Calculated properties

Crystal	Space group	Case	Method	Remark	Result
monoclinic gallium oxide	-	Hf-vacancy pair (HfGa–VGa), net charge -1, spin state S = 1/2, lattice sites: Ga (4 × O, d_avg = 1.84 Å) and Ga (4 × O, d_avg = 1.84 Å), symmetry ~Cs	r2SCAN on HSE06 geometries	this charge is never the stable one	total gallium spin population -0.02 electrons; total hafnium spin population 0.00 electrons; total oxygen spin population 1.02 electrons
wurtzite gallium nitride	P63mc	Mn-N pair (Mn_Ga–N_i), q = 0, S = 5/2, approximately C1 symmetry	r2SCAN on HSE06 geometries	a state with opposed spins is lower; not HSE06's ground state	total gallium spin population 0.16 electrons; total manganese spin population 3.76 electrons; total nitrogen spin population 1.08 electrons
zinc-blende gallium phosphide	-	Nb-on-Ga substitution (NbGa), charge: +1 e, spin state: S = 1/2, approximate point group: -42m (D2d)	PBEsol on HSE06 geometries	-	total gallium spin population 0.15 electrons; total niobium spin population 0.72 electrons; total phosphorus spin population 0.13 electrons
periclase (magnesium oxide)	-	Ga-vacancy pair (GaMg–VMg), q = 0, S = 1/2, approximate Cs symmetry	HSE06 hybrid DFT	HSE06, which gave the structure, may spread the hole too far	total gallium spin population 0.00 electrons; total magnesium spin population -0.02 electrons; total oxygen spin population 1.02 electrons